InGaZnO₄ (amorphous, low density, 5.24 g/cm³), O atom (neighbours Zn at 1.84 Å (which has 3 O), Ga at 1.86 Å (4 O), Zn at 1.90 Å (4 O); 3.05 Å from the defect) at an O vacancy (charge +2; the missing O was bonded to 2 Ga and 1 Zn; nearest metals Zn at 2.8 Å, Ga at 3.0 Å, Ga at 3.1 Å, Ga at 3.1 Å and Zn at 3.1 Å) | LAK with a full core hole on r²SCAN geometries (remark: such values missed their lab check; a learned potential made the glass; includes a lasting rearrangement of the glass) | shift of the onset of the O K-edge absorption (relative to the same atom without the defect) -0.05 eV | shift of the centroid of the O K-edge absorption (relative to the same atom without the defect) -0.04 eV